First-principles data

[HSE06] monoclinic Ga2O3, Sn–Zn defect pair (SnGa–ZnGa), charge +1, spin 1/2, on the Ga site with 4 O at a mean 1.84 Å and the Ga site with 6 O at a mean 2.00 Å, about Cs symmetry, nucleus: Sn with 6 O at 2.01 to 2.10 Å, part of the defect, 3.73 Å from the atom with the most spin (remark: the isotropic part lacks core polarization): smallest-magnitude ¹¹⁹Sn A-tensor principal component = 7.37 MHz, A(¹¹⁹Sn) principal value (middle in magnitude) = 8.30 MHz, tin-119 hyperfine tensor eigenvalue with the largest absolute value = 8.98 MHz